Compound  Symmetry  Case  Method  Remark  Result
SbTe  P-3m1  Sc atom occupying a Sb lattice site (site 1 of 3), on 1 of 18 sublattice sites  MS-B86bl  -  theoretical HOMO-LUMO gap 0.095 eV
Bi2Ni  Pa-3  Pb atom occupying a Bi lattice site, on 1 of 16 sublattice sites  GGA-PBEsol  -  substitution energy 0.3 eV
GeSn7Te8  Cm  -  r2SCAN+rVV10  doubtful: the gap is so narrow that the bands may be crossed or inverted  theoretical bandgap 0.1 eV
Rh3CuZn2  Cmmm  (010) surface, 12.6 Å film  GGA-PBEsol  -  theoretical bandgap 0.0 eV
AlCaPtSr  R3m  -  GGA-PBEsol  -  compression modulus 28 GPa
Ca2In8Rh  P4/mmm  -  HSE  -  electronic density of states near the Fermi level (within about 0.4 eV) 0.352 states/eV per atom
PdSiZr  Pnma  Nb atom occupying a Zr lattice site, on 1 of 8 sublattice sites  r²SCAN  -  cell parameter a 6.600 Å; unit-cell parameter b 3.887 Å; c-axis length 7.589 Å; ⟨d⟩ from the doped site to its 15 NNs 3.033 Å; relative change in mean atomic volume -1.138 %
N4TaZr4  I4/m  (001)-oriented surface, slab thickness = 4.6 Å  optPBE-vdW  -  theoretical bandgap 0.0 eV